crystal; case; theory; remark; specific resistance added to the clean boundary's [fΩ m²]; specific resistance [fΩ m²]; mean electron reflection probability (incident from the (1 -5 5) grain) [%]; mean electron reflection probability (incident from the (-7 -1 1) grain) [%]; Landauer conductance per area [×10¹⁵ S/m²]
O interstitial at the asymmetric Σ17 (1 -5 5)/(-7 -1 1) grain boundary in bcc Mo (misorientation 61.9°); rank 51 among 60 sites, lowest MLIP energy first, solute density 0.71 nm⁻²; r²SCAN + Landauer transport; this method missed its lab check on pure metals' clean boundaries; -0.015; 0.937; 51.7; 54.3; 0.5655